Au3CuHf8(001) surface (P4/mmm, no. 123) was studied in r2SCAN, where its E_vac − E_F equals 4.45 eV.